Simulation summary

HgSnS (100) surface (P2_1/m) / r2SCAN+rVV10 / surface energy: 0.27 J/m²
MnFeO3 (10-14) surface (R3) / r²SCAN / surface energy: 1.04 J/m²